Computed values

In6NP2As3 (P3m1), (0001) in-plane biaxial strain of +2%, no out-of-plane cell relaxation by DFT (PBEsol) => theoretical VBM–CBM gap 0.00 eV
Rh3NiGa2 (P-3m1) by optB88-vdW+SOC => DOS near E_F (about ±0.2 eV) 0.915 states/eV per atom, max. atomic spin moment m_s 0.562 μ_B, highest atom-resolved orbital moment m_L in absolute value 0.069 μ_B
Mg2AgGaSe4 (I-42m), strained +3.38% in shear between [100] and [001] by r2SCAN meta-GGA => energy difference ΔE with respect to the unstrained lattice 2.255 meV atom⁻¹, shearing stress (τ) 0.836 GPa
AgInGeSe4 (I-4) by DFT (PBEsol) => enthalpy of formation -0.33 eV per atom
V6C3N2 (C2/m) by r2SCAN+SOC => DOS near E_F (about ±0.4 eV) 0.585 states/eV per atom
K2SrOsO6 (Fm-3m) by r2SCAN+D3(BJ) (remark: doubtful) => static dielectric constant ε_0 16.9
ScNb2Pt6Ni3 (C2/m) by r2SCAN meta-GGA => average distance between Sc and its 12 nearest neighbours 2.763 Å, average distance between Nb and its 12 nearest neighbours 2.736 Å
HfAu4Zn (P-1) by HSE03 => volume 17.6 Å³/atom
VTiCN (R3m) by r2SCAN meta-GGA => DOS near E_F (about ±0.2 eV) 0.413 states/eV per atom, mean magnitude of the group velocity on the Fermi surface 4.340 10⁵ m/s, free-carrier plasma energy averaged over all directions 5.054 eV, ab-plane unscreened plasma frequency 5.492 eV, bare c-axis plasma frequency ω_p,c 4.036 eV, directionally averaged resistivity–mean free path product 9.501 10⁻¹⁶ Ω m²
Ga4Te3SSe2 (Cm) by PET-OMat-S (machine-learned potential) => enthalpy of formation -0.44 eV per atom
PtCu5 (P2/m) by PBEsol+SOC => theoretical VBM–CBM gap 0.00 eV
CdHgZnTe3 (P3m1) by Stillinger-Weber (force field) => compression modulus 47 GPa